Calculated properties

compound & symmetry & system & functional & result \\
\hline
TaSi2 & P6_222, hexagonal & C40 structure, uniaxial tension along [0001], all other stress components relaxed & r²SCAN & lateral strain in the [2-1-10] direction at 1% elongation -0.2 %; lateral strain in the [2-1-10] direction at 2.5% elongation -0.5 %; lateral strain in the [2-1-10] direction at 5% elongation -1.0 %; lateral strain in the [2-1-10] direction at 7.5% elongation -1.5 %; lateral strain in the [2-1-10] direction at 10% elongation -1.9 %; lateral strain in the [2-1-10] direction at 12.5% elongation -2.2 % \\
Cu & Fm-3m, cubic & ordered alloy with gold at a site fraction x = 1/16 on the copper sublattice, Cu15Au, no net charge, symmetry Im-3m, stretched along [110], other stresses zero & r²SCAN & transverse strain perpendicular to the loading direction and to [001] at 10% tensile strain 2.4 % \\
Mo & Im-3m & ordered alloy with W on 1 of 16 Mo sites, neutral Mo15W cell of symmetry Pm-3m, in tension along [100], other stresses relaxed & r²SCAN & lateral strain in the [010] direction at 15% elongation -4.1 % \\
Ni2Al3 & P-3m1, trigonal & D513, tensile strain along [2-1-10], remaining stresses relaxed & r²SCAN & transverse strain perpendicular to the loading direction and to [01-10] at 1% tensile strain -0.1 %; transverse strain perpendicular to the loading direction and to [01-10] at 2.5% tensile strain -0.3 %; transverse strain perpendicular to the loading direction and to [01-10] at 5% tensile strain -0.7 %; transverse strain perpendicular to the loading direction and to [01-10] at 7.5% tensile strain -1.0 %; transverse strain perpendicular to the loading direction and to [01-10] at 10% tensile strain -1.3 %; transverse strain perpendicular to the loading direction and to [01-10] at 12.5% tensile strain -1.4 % \\